Simulation summary

Within DFT-r2SCAN, Hf5In (space group Cmmm) is found to have a density of states within about 0.2 eV of the Fermi level of 1.012 states/eV per atom. WRu₃CoSi₅ (space group No. 99) (+1.2% biaxial strain in the (001) plane) was studied in r2SCAN+rVV10, where its density of states within about 0.2 eV of the Fermi level equals 0.450 states/eV per atom, its energy relative to the unstrained cell equals 4.723 meV/atom and its mean in-plane stress, positive in tension equals 5.364 GPa.